First-principles data

We ran RPBE on rescaled rev-vdW-DF2 geometries on Mo/Si-terminated tetragonal MoSi2(110) with one Si atom 2.3 Å below the surface replaced by Ti (remark: the same calculation in rev-vdW-DF2 missed its lab check on pure metals) and found that its substitution energy of Ti for Si relative to bulk Ti and bulk Si is 0.64 eV and its segregation energy E_seg with respect to the same type of site at a depth of 4.5 Å (negative if this site is favoured) is -0.24 eV.
We ran rev-vdW-DF2 on substitutional B at a site 1.2 Å below the Rh(110) surface (B shifts off the site during geometry optimization) (remark: this method missed its lab check on pure metals) and found that its E_form(B_Rh) with respect to BH3(g) − 3/2 H2(g) and solid Rh is -0.98 eV and its segregation energy E_seg with respect to the same type of site at a depth of 5.2 Å (negative if this site is favoured) is -0.90 eV.
We ran r2SCAN+rVV10 on rescaled rev-vdW-DF2 geometries on In_Al in RuAl(100) (Al termination, depth 2.8 Å) (remark: the same calculation in rev-vdW-DF2 missed its lab check on pure metals) and found that its E_form(In_Al) with respect to InH3(g) − 3/2 H2(g) and solid Al is -0.05 eV and its segregation energy E_seg with respect to the same type of site at a depth of 5.8 Å (negative if this site is favoured) is -0.10 eV.
We ran RPBE on rescaled rev-vdW-DF2 geometries on a single N-for-Ir substitution 0.6 Å under the terminating Si plane of IrSi(011) (b < a < c setting, N relaxes off-site) (remark: the same calculation in rev-vdW-DF2 missed its lab check on pure metals) and found that its E_form(N_Ir) with respect to NH3(g) − 3/2 H2(g) and solid Ir is 2.78 eV.
When Al/Rh-terminated RhAl(110) with one Rh atom 4.3 Å below the surface replaced by N (N shifts off the site during geometry optimization) is calculated with rev-vdW-DF2 (remark: this method missed its lab check on pure metals), the E_form(N_Rh) with respect to NH3(g) − 3/2 H2(g) and solid Rh is 3.93 eV.
We ran BEEF-vdW on rescaled rev-vdW-DF2 geometries on a single Sb-for-Ni substitution 3.8 Å under the terminating Si plane of NiSi2(111) (remark: the same calculation in rev-vdW-DF2 missed its lab check on pure metals; metastable, as a structure with a displaced host atom lies lower) and found that its substitution energy of Sb for Ni (Sb referenced to gas-phase SbH3 minus 3/2 H2, Ni to ferromagnetic bulk Ni) is 3.81 eV.
When S in place of one W atom 5.1 Å below the Si-terminated tetragonal WSi2(112) surface (S relaxes off the site) is calculated with RPBE on rescaled rev-vdW-DF2 geometries (remark: the same calculation in rev-vdW-DF2 missed its lab check on pure metals), the substitution energy of S for W (S referenced to gas-phase H2S minus H2, W to solid W) is 4.61 eV.
When W in place of one Si atom in the top plane of the Si-terminated TaSi2(10-12) surface is calculated with BEEF-vdW on rescaled rev-vdW-DF2 geometries (remark: the same calculation in rev-vdW-DF2 missed its lab check on pure metals), the substitution energy of W for Si relative to bulk W and bulk Si is 2.99 eV and the segregation energy E_seg with respect to the same type of site at a depth of 4.2 Å (negative if this site is favoured) is 0.64 eV.
When P in place of one Si atom in the top plane of the Si-terminated C49-TiSi2(021) surface (axes a < c < b) is calculated with BEEF-vdW on rescaled rev-vdW-DF2 geometries (remark: the same calculation in rev-vdW-DF2 missed its lab check on pure metals; the real surface would probably be partly covered by its own adatoms), the E_form(P_Si) with respect to PH3(g) − 3/2 H2(g) and solid Si is -1.29 eV and the segregation energy E_seg with respect to the same type of site at a depth of 5.4 Å (negative if this site is favoured) is -0.87 eV.
When O_Co in CoSi2(110) (Co/Si-terminated, site depth 3.8 Å) (O shifts off the site during geometry optimization) is calculated with RPBE on rescaled rev-vdW-DF2 geometries (remark: the same calculation in rev-vdW-DF2 missed its lab check on pure metals), the substitutional defect formation energy E_f (μ_O from gas-phase H2O minus H2, μ_Co from the ferromagnetic elemental solid) is 2.24 eV.
When Al/Sc-terminated Al3Sc(111) with one Sc atom 0.2 Å below the surface replaced by Si is calculated with r2SCAN+rVV10 on rescaled rev-vdW-DF2 geometries (remark: the same calculation in rev-vdW-DF2 missed its lab check on pure metals), the substitution energy of Si for Sc relative to bulk Si and bulk Sc is 2.55 eV and the segregation energy E_seg with respect to the same type of site at a depth of 4.9 Å (negative if this site is favoured) is -0.94 eV.
We ran rev-vdW-DF2 on one copper atom incorporated in delta-phase Ni2Si at the nickel lattice site 4.4 Å below the (100) surface terminated by nickel (c > a > b cell setting) (remark: this method missed its lab check on pure metals; the clean slab may be magnetic) and found that its Cu-on-Ni substitutional formation energy E_form with chemical potentials from the elemental solids (Ni ferromagnetic) is 0.73 eV.
We ran RPBE on rescaled rev-vdW-DF2 geometries on Mg in place of one Ru atom 2.1 Å below the Ru(0001) surface (remark: the same calculation in rev-vdW-DF2 missed its lab check on pure metals) and found that its substitution energy of Mg for Ru relative to bulk Mg and bulk Ru is 0.51 eV and its segregation energy E_seg with respect to the same type of site at a depth of 4.2 Å (negative if this site is favoured) is -0.10 eV.
When substitutional Cu at a site 2.2 Å below the Ir(111) surface is calculated with RPBE on rescaled rev-vdW-DF2 geometries (remark: the same calculation in rev-vdW-DF2 missed its lab check on pure metals), the substitution energy of Cu for Ir relative to bulk Cu and bulk Ir is 0.31 eV and the segregation energy E_seg with respect to the same type of site at a depth of 4.4 Å (negative if this site is favoured) is -0.28 eV.
When Ru in place of one Si atom 3.0 Å below the Co/Si-terminated CoSi(100) surface is calculated with RPBE on rescaled rev-vdW-DF2 geometries (remark: the same calculation in rev-vdW-DF2 missed its lab check on pure metals; the clean slab may be magnetic), the substitution energy of Ru for Si relative to bulk Ru and bulk Si is 2.54 eV.
When a single Mg-for-Nb substitution 1.2 Å under the terminating Si plane of NbSi2(10-12) is calculated with rev-vdW-DF2 (remark: this method missed its lab check on pure metals), the substitution energy of Mg for Nb relative to bulk Mg and bulk Nb is 0.97 eV and the segregation energy E_seg with respect to the same type of site at a depth of 4.1 Å (negative if this site is favoured) is -1.85 eV.